G0W0@ωB97X-D3(BJ)//ωB97X-D3(BJ) predicts that gaseous NiHF (name: fluorohydridonickel) (remark: not checked against measurements) has a negative of the energy of occupied level 13 relative to vacuum, counted from the highest, degenerate levels grouped of 16.1 eV, a negative of the energy of occupied level 14 relative to vacuum, counted from the highest, degenerate levels grouped of 16.7 eV and a negative of the energy of occupied level 15 relative to vacuum, counted from the highest, degenerate levels grouped of 34.9 eV.

G0W0@ωB97X-D3(BJ)//ωB97X-D3(BJ) predicts that gaseous Cu(hfac)(vtms) (name: (hexafluoroacetylacetonato)(vinyltrimethylsilane)copper) (remark: not checked against measurements) has a negative of the energy of occupied level 13 relative to vacuum, counted from the highest, degenerate levels grouped of 13.9 eV, a negative of the energy of occupied level 14 relative to vacuum, counted from the highest, degenerate levels grouped of 14.1 eV, a negative of the energy of occupied level 15 relative to vacuum, counted from the highest, degenerate levels grouped of 14.4 eV, a negative of the energy of occupied level 16 relative to vacuum, counted from the highest, degenerate levels grouped of 14.6 eV, a negative of the energy of occupied level 17 relative to vacuum, counted from the highest, degenerate levels grouped of 15.0 eV and a negative of the energy of occupied level 18 relative to vacuum, counted from the highest, degenerate levels grouped of 15.0 eV.

G0W0@ωB97X-D3(BJ)//ωB97X-D3(BJ) gives gaseous FeS2 (name: iron disulfide) (remark: not checked against measurements; a ground state's spin is unsure; spin-contaminated) a negative of the energy of occupied level 13 relative to vacuum, counted from the highest, degenerate levels grouped of 20.5 eV, a negative of the energy of occupied level 14 relative to vacuum, counted from the highest, degenerate levels grouped of 21.0 eV and a negative of the energy of occupied level 15 relative to vacuum, counted from the highest, degenerate levels grouped of 21.7 eV.

G0W0@ωB97X-D3(BJ)//ωB97X-D3(BJ) gives gaseous P(NHMe)3 (name: tris(methylamino)phosphine) a negative of the energy of occupied level 13 relative to vacuum, counted from the highest, degenerate levels grouped of 17.0 eV and a negative of the energy of occupied level 14 relative to vacuum, counted from the highest, degenerate levels grouped of 18.9 eV.

G0W0@ωB97X-D3(BJ)//ωB97X-D3(BJ) gives gaseous CuBr2 (name: copper dibromide) (remark: not checked against measurements) a negative of the energy of occupied level 13 relative to vacuum, counted from the highest, degenerate levels grouped of 13.9 eV, a negative of the energy of occupied level 14 relative to vacuum, counted from the highest, degenerate levels grouped of 14.4 eV, a negative of the energy of occupied level 15 relative to vacuum, counted from the highest, degenerate levels grouped of 14.5 eV, a negative of the energy of occupied level 16 relative to vacuum, counted from the highest, degenerate levels grouped of 14.7 eV, a negative of the energy of occupied level 17 relative to vacuum, counted from the highest, degenerate levels grouped of 24.0 eV and a negative of the energy of occupied level 18 relative to vacuum, counted from the highest, degenerate levels grouped of 24.1 eV.

G0W0@ωB97X-D3(BJ)//ωB97X-D3(BJ) predicts that gaseous NbF4(NHMe) (name: tetrafluoro(methylamido)niobium) (remark: not checked against measurements) has a negative of the energy of occupied level 13 relative to vacuum, counted from the highest, degenerate levels grouped of 22.6 eV, a negative of the energy of occupied level 14 relative to vacuum, counted from the highest, degenerate levels grouped of 27.9 eV, a negative of the energy of occupied level 15 relative to vacuum, counted from the highest, degenerate levels grouped of 35.5 eV and a negative of the energy of occupied level 16 relative to vacuum, counted from the highest, degenerate levels grouped of 36.4 eV.

G0W0@ωB97X-D3(BJ)//ωB97X-D3(BJ) gives gaseous TaF4(NHtBu) (name: (tert-butylamido)tetrafluorotantalum) (remark: not checked against measurements) a negative of the energy of occupied level 13 relative to vacuum, counted from the highest, degenerate levels grouped of 15.7 eV, a negative of the energy of occupied level 14 relative to vacuum, counted from the highest, degenerate levels grouped of 15.8 eV, a negative of the energy of occupied level 15 relative to vacuum, counted from the highest, degenerate levels grouped of 15.8 eV, a negative of the energy of occupied level 16 relative to vacuum, counted from the highest, degenerate levels grouped of 16.3 eV, a negative of the energy of occupied level 17 relative to vacuum, counted from the highest, degenerate levels grouped of 16.3 eV and a negative of the energy of occupied level 18 relative to vacuum, counted from the highest, degenerate levels grouped of 16.7 eV.

G0W0@ωB97X-D3(BJ)//ωB97X-D3(BJ) predicts that gaseous Hf(MeCp)2(OMe) (name: methoxobis(methylcyclopentadienyl)hafnium) (remark: not checked against measurements) has a negative of the energy of occupied level 13 relative to vacuum, counted from the highest, degenerate levels grouped of 14.3 eV, a negative of the energy of occupied level 14 relative to vacuum, counted from the highest, degenerate levels grouped of 14.5 eV, a negative of the energy of occupied level 15 relative to vacuum, counted from the highest, degenerate levels grouped of 14.9 eV, a negative of the energy of occupied level 16 relative to vacuum, counted from the highest, degenerate levels grouped of 14.9 eV, a negative of the energy of occupied level 17 relative to vacuum, counted from the highest, degenerate levels grouped of 16.5 eV and a negative of the energy of occupied level 18 relative to vacuum, counted from the highest, degenerate levels grouped of 17.5 eV.

G0W0@ωB97X-D3(BJ)//ωB97X-D3(BJ) gives gaseous SiCl2(PMe3) (name: dichloro(trimethylphosphine)silicon) a negative of the energy of occupied level 13 relative to vacuum, counted from the highest, degenerate levels grouped of 16.4 eV and a negative of the energy of occupied level 14 relative to vacuum, counted from the highest, degenerate levels grouped of 19.0 eV.

G0W0@ωB97X-D3(BJ)//ωB97X-D3(BJ) gives gaseous La(NH2)(NEtMe)2 (name: amidobis(ethylmethylamido)lanthanum) (remark: not checked against measurements) a negative of the energy of occupied level 13 relative to vacuum, counted from the highest, degenerate levels grouped of 14.7 eV, a negative of the energy of occupied level 14 relative to vacuum, counted from the highest, degenerate levels grouped of 14.8 eV, a negative of the energy of occupied level 15 relative to vacuum, counted from the highest, degenerate levels grouped of 15.2 eV, a negative of the energy of occupied level 16 relative to vacuum, counted from the highest, degenerate levels grouped of 15.6 eV, a negative of the energy of occupied level 17 relative to vacuum, counted from the highest, degenerate levels grouped of 18.7 eV and a negative of the energy of occupied level 18 relative to vacuum, counted from the highest, degenerate levels grouped of 21.0 eV.

G0W0@ωB97X-D3(BJ)//ωB97X-D3(BJ) gives gaseous MnCp(CO)2(OH2) (name: aquadicarbonyl(cyclopentadienyl)manganese) (remark: not checked against measurements) a negative of the energy of occupied level 13 relative to vacuum, counted from the highest, degenerate levels grouped of 15.2 eV, a negative of the energy of occupied level 14 relative to vacuum, counted from the highest, degenerate levels grouped of 16.2 eV, a negative of the energy of occupied level 15 relative to vacuum, counted from the highest, degenerate levels grouped of 17.5 eV, a negative of the energy of occupied level 16 relative to vacuum, counted from the highest, degenerate levels grouped of 17.7 eV, a negative of the energy of occupied level 17 relative to vacuum, counted from the highest, degenerate levels grouped of 18.0 eV and a negative of the energy of occupied level 18 relative to vacuum, counted from the highest, degenerate levels grouped of 18.1 eV.

G0W0@ωB97X-D3(BJ)//ωB97X-D3(BJ) gives gaseous MoCl2(OEt) (name: dichloro(ethoxo)molybdenum) (remark: not checked against measurements) a negative of the energy of occupied level 13 relative to vacuum, counted from the highest, degenerate levels grouped of 13.3 eV, a negative of the energy of occupied level 14 relative to vacuum, counted from the highest, degenerate levels grouped of 14.3 eV, a negative of the energy of occupied level 15 relative to vacuum, counted from the highest, degenerate levels grouped of 15.6 eV, a negative of the energy of occupied level 16 relative to vacuum, counted from the highest, degenerate levels grouped of 16.5 eV, a negative of the energy of occupied level 17 relative to vacuum, counted from the highest, degenerate levels grouped of 16.7 eV and a negative of the energy of occupied level 18 relative to vacuum, counted from the highest, degenerate levels grouped of 17.0 eV.

G0W0@ωB97X-D3(BJ)//ωB97X-D3(BJ) predicts that gaseous Ti(NMe2)(OH)2 (name: (dimethylamido)dihydroxotitanium) (remark: not checked against measurements) has a negative of the energy of occupied level 13 relative to vacuum, counted from the highest, degenerate levels grouped of 19.7 eV, a negative of the energy of occupied level 14 relative to vacuum, counted from the highest, degenerate levels grouped of 22.7 eV, a negative of the energy of occupied level 15 relative to vacuum, counted from the highest, degenerate levels grouped of 27.0 eV and a negative of the energy of occupied level 16 relative to vacuum, counted from the highest, degenerate levels grouped of 29.7 eV.

G0W0@ωB97X-D3(BJ)//ωB97X-D3(BJ) predicts that gaseous SnMe2(vinyl) (name: dimethyl(vinyl)tin) (remark: not checked against measurements) has a negative of the energy of occupied level 13 relative to vacuum, counted from the highest, degenerate levels grouped of 23.9 eV.

G0W0@ωB97X-D3(BJ)//ωB97X-D3(BJ) gives gaseous NCl2 (name: nitrogen dichloride) (remark: not checked against measurements) a negative of the energy of occupied level 13 relative to vacuum, counted from the highest, degenerate levels grouped of 22.5 eV, a negative of the energy of occupied level 14 relative to vacuum, counted from the highest, degenerate levels grouped of 26.6 eV, a negative of the energy of occupied level 15 relative to vacuum, counted from the highest, degenerate levels grouped of 30.2 eV and a negative of the energy of occupied level 16 relative to vacuum, counted from the highest, degenerate levels grouped of 31.0 eV.

G0W0@ωB97X-D3(BJ)//ωB97X-D3(BJ) gives gaseous IrCp(C2H4)(CO) (name: carbonyl(cyclopentadienyl)(ethylene)iridium) (remark: not checked against measurements) a negative of the energy of occupied level 13 relative to vacuum, counted from the highest, degenerate levels grouped of 15.9 eV, a negative of the energy of occupied level 14 relative to vacuum, counted from the highest, degenerate levels grouped of 18.0 eV, a negative of the energy of occupied level 15 relative to vacuum, counted from the highest, degenerate levels grouped of 18.4 eV, a negative of the energy of occupied level 16 relative to vacuum, counted from the highest, degenerate levels grouped of 18.4 eV, a negative of the energy of occupied level 17 relative to vacuum, counted from the highest, degenerate levels grouped of 19.2 eV and a negative of the energy of occupied level 18 relative to vacuum, counted from the highest, degenerate levels grouped of 23.0 eV.

G0W0@ωB97X-D3(BJ)//ωB97X-D3(BJ) gives gaseous BCl2(NEt2) (name: dichloro(diethylamino)borane) a negative of the energy of occupied level 13 relative to vacuum, counted from the highest, degenerate levels grouped of 16.1 eV, a negative of the energy of occupied level 14 relative to vacuum, counted from the highest, degenerate levels grouped of 16.7 eV and a negative of the energy of occupied level 15 relative to vacuum, counted from the highest, degenerate levels grouped of 17.6 eV.

G0W0@ωB97X-D3(BJ)//ωB97X-D3(BJ) predicts that gaseous Ni(C2Me2)(CO)3 (name: (2-butyne)tricarbonylnickel) (remark: not checked against measurements) has a negative of the energy of occupied level 13 relative to vacuum, counted from the highest, degenerate levels grouped of 16.1 eV, a negative of the energy of occupied level 14 relative to vacuum, counted from the highest, degenerate levels grouped of 16.6 eV, a negative of the energy of occupied level 15 relative to vacuum, counted from the highest, degenerate levels grouped of 18.7 eV, a negative of the energy of occupied level 16 relative to vacuum, counted from the highest, degenerate levels grouped of 18.9 eV, a negative of the energy of occupied level 17 relative to vacuum, counted from the highest, degenerate levels grouped of 22.4 eV and a negative of the energy of occupied level 18 relative to vacuum, counted from the highest, degenerate levels grouped of 24.2 eV.

G0W0@ωB97X-D3(BJ)//ωB97X-D3(BJ) predicts that gaseous RhF4 (name: rhodium tetrafluoride) (remark: not checked against measurements) has a negative of the energy of occupied level 13 relative to vacuum, counted from the highest, degenerate levels grouped of 18.3 eV, a negative of the energy of occupied level 14 relative to vacuum, counted from the highest, degenerate levels grouped of 18.8 eV, a negative of the energy of occupied level 15 relative to vacuum, counted from the highest, degenerate levels grouped of 19.5 eV, a negative of the energy of occupied level 16 relative to vacuum, counted from the highest, degenerate levels grouped of 19.6 eV, a negative of the energy of occupied level 17 relative to vacuum, counted from the highest, degenerate levels grouped of 36.5 eV and a negative of the energy of occupied level 18 relative to vacuum, counted from the highest, degenerate levels grouped of 37.2 eV.

G0W0@ωB97X-D3(BJ)//ωB97X-D3(BJ) gives gaseous GeCl2(OtBu) (name: (tert-butoxo)dichlorogermanium) (remark: not checked against measurements) a negative of the energy of occupied level 13 relative to vacuum, counted from the highest, degenerate levels grouped of 13.5 eV, a negative of the energy of occupied level 14 relative to vacuum, counted from the highest, degenerate levels grouped of 13.6 eV, a negative of the energy of occupied level 15 relative to vacuum, counted from the highest, degenerate levels grouped of 13.8 eV, a negative of the energy of occupied level 16 relative to vacuum, counted from the highest, degenerate levels grouped of 14.0 eV, a negative of the energy of occupied level 17 relative to vacuum, counted from the highest, degenerate levels grouped of 14.5 eV and a negative of the energy of occupied level 18 relative to vacuum, counted from the highest, degenerate levels grouped of 15.7 eV.

G0W0@ωB97X-D3(BJ)//ωB97X-D3(BJ) gives gaseous B(OiPr)2 (name: diisopropoxoboron) (remark: not checked against measurements) a negative of the energy of occupied level 13 relative to vacuum, counted from the highest, degenerate levels grouped of 15.0 eV, a negative of the energy of occupied level 14 relative to vacuum, counted from the highest, degenerate levels grouped of 15.4 eV, a negative of the energy of occupied level 15 relative to vacuum, counted from the highest, degenerate levels grouped of 15.6 eV, a negative of the energy of occupied level 16 relative to vacuum, counted from the highest, degenerate levels grouped of 15.9 eV, a negative of the energy of occupied level 17 relative to vacuum, counted from the highest, degenerate levels grouped of 17.4 eV and a negative of the energy of occupied level 18 relative to vacuum, counted from the highest, degenerate levels grouped of 18.0 eV.

G0W0@ωB97X-D3(BJ)//ωB97X-D3(BJ) predicts that gaseous WClBr4 (name: tetrabromochlorotungsten) (remark: not checked against measurements) has a negative of the energy of occupied level 13 relative to vacuum, counted from the highest, degenerate levels grouped of 13.8 eV, a negative of the energy of occupied level 14 relative to vacuum, counted from the highest, degenerate levels grouped of 13.8 eV, a negative of the energy of occupied level 15 relative to vacuum, counted from the highest, degenerate levels grouped of 13.8 eV, a negative of the energy of occupied level 16 relative to vacuum, counted from the highest, degenerate levels grouped of 15.0 eV, a negative of the energy of occupied level 17 relative to vacuum, counted from the highest, degenerate levels grouped of 23.8 eV and a negative of the energy of occupied level 18 relative to vacuum, counted from the highest, degenerate levels grouped of 24.5 eV.

G0W0@ωB97X-D3(BJ)//ωB97X-D3(BJ) gives gaseous ZrH(iPr)3 (name: hydridotriisopropylzirconium) (remark: not checked against measurements) a negative of the energy of occupied level 13 relative to vacuum, counted from the highest, degenerate levels grouped of 18.7 eV, a negative of the energy of occupied level 14 relative to vacuum, counted from the highest, degenerate levels grouped of 22.3 eV, a negative of the energy of occupied level 15 relative to vacuum, counted from the highest, degenerate levels grouped of 24.3 eV, a negative of the energy of occupied level 16 relative to vacuum, counted from the highest, degenerate levels grouped of 24.6 eV and a negative of the energy of occupied level 17 relative to vacuum, counted from the highest, degenerate levels grouped of 35.6 eV.

G0W0@ωB97X-D3(BJ)//ωB97X-D3(BJ) predicts that gaseous ZrCl2(NEtMe) (name: dichloro(ethylmethylamido)zirconium) (remark: not checked against measurements) has a negative of the energy of occupied level 13 relative to vacuum, counted from the highest, degenerate levels grouped of 16.2 eV, a negative of the energy of occupied level 14 relative to vacuum, counted from the highest, degenerate levels grouped of 16.4 eV, a negative of the energy of occupied level 15 relative to vacuum, counted from the highest, degenerate levels grouped of 19.9 eV, a negative of the energy of occupied level 16 relative to vacuum, counted from the highest, degenerate levels grouped of 21.9 eV, a negative of the energy of occupied level 17 relative to vacuum, counted from the highest, degenerate levels grouped of 24.0 eV and a negative of the energy of occupied level 18 relative to vacuum, counted from the highest, degenerate levels grouped of 24.5 eV.

G0W0@ωB97X-D3(BJ)//ωB97X-D3(BJ) predicts that gaseous SiF4(PMe3) (name: tetrafluoro(trimethylphosphine)silicon) has a negative of the energy of occupied level 13 relative to vacuum, counted from the highest, degenerate levels grouped of 18.9 eV and a negative of the energy of occupied level 14 relative to vacuum, counted from the highest, degenerate levels grouped of 19.6 eV.

G0W0@ωB97X-D3(BJ)//ωB97X-D3(BJ) predicts that gaseous Ru(C2H4)(CO) (name: carbonyl(ethylene)ruthenium) (remark: not checked against measurements; a ground state's spin is unsure) has a negative of the energy of occupied level 13 relative to vacuum, counted from the highest, degenerate levels grouped of 23.6 eV and a negative of the energy of occupied level 14 relative to vacuum, counted from the highest, degenerate levels grouped of 33.5 eV.

G0W0@ωB97X-D3(BJ)//ωB97X-D3(BJ) gives gaseous SiCl2(SH) (name: dichloro(sulfanyl)silicon) (remark: not checked against measurements) a negative of the energy of occupied level 13 relative to vacuum, counted from the highest, degenerate levels grouped of 23.4 eV, a negative of the energy of occupied level 14 relative to vacuum, counted from the highest, degenerate levels grouped of 25.4 eV and a negative of the energy of occupied level 15 relative to vacuum, counted from the highest, degenerate levels grouped of 26.1 eV.

G0W0@ωB97X-D3(BJ)//ωB97X-D3(BJ) gives gaseous Rh(NMe2) (name: (dimethylamido)rhodium) (remark: not checked against measurements) a negative of the energy of occupied level 13 relative to vacuum, counted from the highest, degenerate levels grouped of 14.8 eV, a negative of the energy of occupied level 14 relative to vacuum, counted from the highest, degenerate levels grouped of 15.1 eV, a negative of the energy of occupied level 15 relative to vacuum, counted from the highest, degenerate levels grouped of 15.5 eV, a negative of the energy of occupied level 16 relative to vacuum, counted from the highest, degenerate levels grouped of 19.7 eV, a negative of the energy of occupied level 17 relative to vacuum, counted from the highest, degenerate levels grouped of 22.6 eV and a negative of the energy of occupied level 18 relative to vacuum, counted from the highest, degenerate levels grouped of 27.0 eV.

G0W0@ωB97X-D3(BJ)//ωB97X-D3(BJ) predicts that gaseous Zr(MeCp)2Me(OMe) (name: methoxo(methyl)bis(methylcyclopentadienyl)zirconium) (remark: not checked against measurements) has a negative of the energy of occupied level 13 relative to vacuum, counted from the highest, degenerate levels grouped of 14.5 eV, a negative of the energy of occupied level 14 relative to vacuum, counted from the highest, degenerate levels grouped of 14.5 eV, a negative of the energy of occupied level 15 relative to vacuum, counted from the highest, degenerate levels grouped of 14.9 eV, a negative of the energy of occupied level 16 relative to vacuum, counted from the highest, degenerate levels grouped of 15.1 eV, a negative of the energy of occupied level 17 relative to vacuum, counted from the highest, degenerate levels grouped of 16.6 eV and a negative of the energy of occupied level 18 relative to vacuum, counted from the highest, degenerate levels grouped of 17.6 eV.

G0W0@ωB97X-D3(BJ)//ωB97X-D3(BJ) predicts that gaseous Hf(OEt)4 (name: tetraethoxohafnium) (remark: not checked against measurements) has a negative of the energy of occupied level 13 relative to vacuum, counted from the highest, degenerate levels grouped of 29.7 eV.

G0W0@ωB97X-D3(BJ)//ωB97X-D3(BJ) predicts that gaseous AsO2 (name: arsenic dioxide) (remark: not checked against measurements) has a negative of the energy of occupied level 13 relative to vacuum, counted from the highest, degenerate levels grouped of 30.6 eV and a negative of the energy of occupied level 14 relative to vacuum, counted from the highest, degenerate levels grouped of 31.5 eV.

G0W0@ωB97X-D3(BJ)//ωB97X-D3(BJ) gives gaseous Rh(CO)(NH3) (name: ammine(carbonyl)rhodium) (remark: not checked against measurements) a negative of the energy of occupied level 13 relative to vacuum, counted from the highest, degenerate levels grouped of 33.6 eV.